DFT results

Calculations on PbFe₂I₆ [C2/m] with BEEF-vdW (remark: doubtful: it includes the strain energy of another functional's geometry) yield a formation energy per atom of -0.46 eV/atom. In experiments on PbFe2I6 (phase not stated), the formation enthalpy is -425.1 kJ/mol.